First-principles data

Q: What does vdW-DF give for MoNbC₂ (P6₃/mmc)?
A: The density of states within about 0.4 eV of the Fermi level is 0.790 states/eV per atom.

Q: What does DFT (PBEsol) give for HfZrCu2Sn4 (P4mm)?
A: The volume is 19.4 Å³/atom.

Task: estimate the BEEF-vdW result for Zr2CuRh (Cmmm) (2 + 2 superlattice) (remark: doubtful).
Answer: density of states within about 0.4 eV of the Fermi level 0.956 states/eV per atom, spin polarisation near the Fermi level -1.78 % and largest spin moment on one atom 0.170 μB

Task: estimate the DFT (PBEsol) result for Ti2Fe2Ir2AlGa (P-4m2) (2 + 2 superlattice).
Answer: volume 13.0 Å³/atom

Q: What does PET-OMat-S (machine-learned potential) give for BiIn₂Cd₂SbSe₂ (Pm) (superlattice with a 1 + 1 repeat)?
A: The shear modulus (Hill average) is 15.49 GPa, the Young's modulus (Hill average) is 40.59 GPa, the Poisson's ratio (Hill average) is 0.310, the longitudinal speed of sound in a polycrystal is 3.140 km/s, the transverse speed of sound in a polycrystal is 1.649 km/s and the elastic Debye temperature is 168.9 K.

Task: estimate the HSE06 hybrid DFT result for Zr₈TeSe₂S (P2/m) (superlattice with a 2 + 2 repeat).
Answer: volume 21.9 Å³/atom

Q: What does DFT (PBEsol) give for CoTiSi (Pnma)?
A: The volume is 12.6 Å³/atom.

Task: estimate the SevenNet-l3i5 (machine-learned potential) result for AlRuFeP (Pmm2) (superlattice with a 2 + 2 repeat).
Answer: formation energy -0.33 eV/atom

Task: estimate the r2SCAN meta-GGA result for Sn₂Ca₄SrBa₃Si₂ (Pm) (superlattice with a 1 + 1 repeat).
Answer: calculated band gap 0.50 eV

Task: estimate the PET-OMat-S (machine-learned potential) result for HfZrNi2Cu2Al2 (P-3m1) (2 + 2 superlattice).
Answer: formation energy -0.50 eV/atom

When Ti3Sb (phase not stated) is measured, the band gap is 0 eV (a metal, no gap).
Q: What does HSE06 hybrid DFT give for Ti3Sb (Cmcm)?
A: The calculated band gap is 0.00 eV.

Q: What does r2SCAN meta-GGA give for tetragonal barium tungstate?
A: The volume is 16.9 Å³/atom.

Q: What does OFR2 give for CdZnAs₄ (F222) (superlattice with a 1 + 1 repeat)?
A: The formation energy is -0.11 eV/atom.

Q: What does DFT (PBEsol) give for Al₂SbAs (Cmmm) (superlattice with a 1 + 1 repeat)?
A: The onset of strong absorption (10 per μm) is 2.327 eV, the reflectance at 589 nm is 37.24 %, the refractive index at 589 nm is 4.120, the extinction coefficient at 589 nm is 0.210, the refractive index at 193 nm is 0.893 and the extinction coefficient at 193 nm is 2.384.

Task: estimate the r2SCAN meta-GGA result for Al₃Tm (Pm3̄m).
Answer: net magnetic moment 0.38 μB/atom

Q: What does HISS give for NiGe2 (Pnnm)?
A: The calculated band gap is 0.00 eV.